According to RPA@r2SCAN, MgAu₂Al (Fm3̄m) has a ΔH_f of -0.5 eV/atom.

According to PBEsol+D3(BJ), ordered Mg₀.₇₅Hg₀.₂₅Se (P4̄3m) has a ΔH_f of -0.9 eV/atom.

At the PET-OMat-S (machine-learned potential) level, TiTaNb₂N₄ (P4mm) shows a ΔH_f of -1.2 eV/atom.

According to r²SCAN, In₂GaAlSbP₃ (P1) has a ΔH_f of -0.4 eV/atom.

According to PBEsol, Li₂CrInO₄ (C2/m) has a ΔH_f of -1.9 eV/atom.

According to MS-B86bl, IrGa2 (Immm) has a ΔH_f of -0.4 eV/atom.

According to SevenNet-l3i5 (machine-learned potential), Cs5HBr4 (C2/m) has a ΔH_f of -1.5 eV/atom.

According to AM05, Li₂SnGeSe₂S₂ (Fmm2) has a ΔH_f of -0.7 eV/atom.